DFT results

compound & space group & system & method & result & experimental value \\
\hline
tetragonal Y$_{2}$VPO$_{8}$ & I-4m2 & - & r²SCAN & bulk modulus 143 GPa & - \\
monoclinic Au$_{2}$AgNiIn$_{2}$ & C2 & - & GGA-PBEsol & lowest optical phonon at the zone centre (negative if imaginary) 29.27 cm⁻¹ & - \\
trigonal Cs$_{2}$PbF$_{6}$ & P-3m1 & at 4.5 gigapascals & r²SCAN & volume 17.5 Å³/atom & - \\
Cd5S3Te2 & I-4m2 & -0.75% uniaxial strain along [001] & revPBE0 & computed band gap 2.11 eV & CdS0.6Te0.4 (alloy): optical gap 1.54 eV (film, direct allowed transition, Tauc plot) \\